Computed values

| formula | space group | method | density of states within about 0.2 eV of the Fermi level [states/eV per atom] |
|---|---|---|---|
| CuZrGe | P4/nmm | MS2 | 0.389 |